Simulation summary

* ZnIrRhTi (space group F-43m): r²SCAN CIELAB lightness L* 75, colour parameter a* 4, CIELAB yellow-blue coordinate b* -2, C* 5
* ZnPd3La2 (space group Fmmm): r²SCAN average Bader volume of La 22.1 Å3, average Bader volume of Pd 24.4 Å3, average Bader volume of Zn 17.6 Å3
* Sc4SbP2 (space group Cmcm): r²SCAN C_abs/V of a small sphere in water (400–700 nm) 12 μm²/μm³, C_abs/V of a small sphere in water (700–1350 nm) 8.3 μm²/μm³
* K3Sn5Cl3F10 (space group Cmcm): r²SCAN+rVV10 average Bader charge of K 0.89 e, average Bader charge of Sn 1.52 e, average Bader charge of Cl -0.76 e, average Bader charge of F -0.80 e
* La3Au2N (space group C2/c): r²SCAN ΔH_f -1.0 eV atom⁻¹
* RbZrS2F (space group P21/m): r²SCAN + SOC spin splitting of the valence band 0.00 meV, valence-band spin-splitting coefficient α 0.00 eV Å, conduction-band spin splitting 0.00 meV, spin-splitting parameter α of the conduction band 0.00 eV Å
* ULi2Rb3Br9 (space group P-3m1): r²SCAN+U site-projected magnetic moment of U 1.96 μB
* AlInZnY2 (space group P21/m): r²SCAN computed electronic band gap 0.0 eV
* Rh2Zr6N (space group C2/m): r²SCAN average Bader charge of Zr 1.10 e, average Bader charge of Rh -2.30 e, average Bader charge of N -1.98 e
* Li2Mn3CrO8 (space group C2/m): HSE06 max abs(m) in Mn atomic spheres 3.34 μB, max abs(m) in Cr atomic spheres 2.43 μB
* USc2Ag2S6 (space group C2/m): r²SCAN number of electrons in occupied 3p states per S atom 4.7, occupied S 3p band center relative to the valence band maximum -3.12 eV
* RhPdRbF6 (space group Imma): r²SCAN hole eff. mass (a direction) 3.4 m_0, effective mass of holes in the c direction 14 m_0, m_h* (∥ b) 28 m_0
* La2Rh12Si7 (space group P-6): r²SCAN Rh–Si nearest-neighbor distance 2.29 Å, La–Rh nearest-neighbor distance 3.10 Å
* AuNiF (space group Pmn21): r²SCAN magnetization M 0.0 Bohr magnetons per atom
* Au5Ag3Sr4 (space group Pm): r²SCAN mean atomic volume 25 Å3/atom
* Sc2MgRh5B2 (space group P4/mbm): r²SCAN average Bader charge of Sc 1.64 e, average Bader charge of Mg 1.57 e, average Bader charge of Rh -0.94 e, average Bader charge of B -0.07 e